Computed values

Task: estimate the RPBE//rev-vdW-DF2 result for the reaction AlH(CH3)2Cl* + Ir(CO)3* → Ir(CH3)(CO)3* + AlH(CH3)Cl* on Al/Ir-terminated IrAl(110) (remark: this method puts whole depositions too far uphill; a bond is so stretched that an adsorbate may be little more than its pieces).
Answer: reaction energy for separately adsorbed reactants and products -0.28 eV